Formula & System & Method & Remark & l = 0 component of the spin population in the atom's PAW augmentation sphere [electrons] & l = 1 projected spin population in the atom's PAW augmentation sphere [electrons] & d spin density integrated over the atom's PAW sphere [electrons] \\
\hline
a-InGaZnO4 obtained at a quenching rate of 3 K ps⁻¹ & Ga atom (neighbours O at 1.83, 1.84, 1.84 and 1.92 Å; nearest metal Zn at 3.16 Å; 2.75 Å from the defect) at interstitial H (charge 0; as H on metal; nearest metals Zn at 1.8 Å, Ga at 2.7 Å, Zn at 2.8 Å, Ga at 3.1 Å and Ga at 3.2 Å) & DFT-r2SCAN & a learned potential made the glass; this form is never the stable one in HSE06 & -0.001 & -0.002 & 0.000 \\